Calculated properties

crystal; space group; case; functional; remark; result
quartz (SiO2); P3_221, #154; F-N pair (F_{i}–N_{O}), charge -1, spin 1/2, about C1 symmetry, nucleus: O with 2 Si at 1.61 Å, 3.35 Å from the atom with the most spin; r²SCAN on HSE06 geometries; -; "e²qQ/h for ¹⁷O -5.34 MHz; ∫(ρ↑ − ρ↓) dV over the atom's Voronoi cell 0.006 electrons"
low-density amorphous InGaZnO4 (5.53 g/cm³); -; "O atom (bonded to 1 In and 3 Zn; 3.40 Å from the defect) at an O vacancy (charge 0; the missing O was bonded to 2 In and 1 Zn; nearest metals In at 1.6 Å, In at 1.9 Å, Zn at 3.4 Å, Zn at 3.4 Å and Zn at 3.5 Å)"; DFT-r2SCAN; "not checked against measurements; a learned potential made the glass; with the core hole its sign may differ"; "initial-state O 1s core-level binding energy shift relative to the O average in the defect-free film 0.30 eV; ΔEB(O 1s, initial state) with respect to the same site in the defect-free cell 0.18 eV"
HCOOH adsorbate on ruthenium (0001) with ethylbenzene preadsorbed at an areal density of 1.3 nm⁻²; -; 1.59 nm² cell, PhEt: ethylbenzene; rev-vdW-DF2; -; "nearest-neighbour O_ads–Ru_surf distance 2.21 Å; r_max(O–C), adsorbate-internal bonds 1.31 Å; r(C–H) within the adsorbate 1.10 Å; r(O–H) within the adsorbate 1.04 Å"
a-HfO2 (6.7 OH/nm²); -; inhibitor layer of pinacolborane (bound by HBpin + H* → BC6H12O2* + H2), simulation cell cross-section 1.19 nm²; rev-vdW-DF2//r²SCAN+rVV10; "r2SCAN+rVV10 missed its lab check on layers' densities and losses; one patch of a glass that a learned potential made; sensitive to the site"; "coverage-dependent reaction energy per added molecule (0 to 0.8 molecules per nm²) -1.65 eV; coverage-dependent reaction energy per added molecule (0.8 to 1.7 molecules per nm²) -1.50 eV; coverage-dependent reaction energy per added molecule (1.7 to 2.5 molecules per nm²) -1.38 eV"